Computed values

Within HSE, CdIn2Te4 [I-42m] is found to have a theoretical band gap of 1.33 eV. Measurements on CdIn2Te4 (I-4) find a band gap of 1.15 eV (indirect).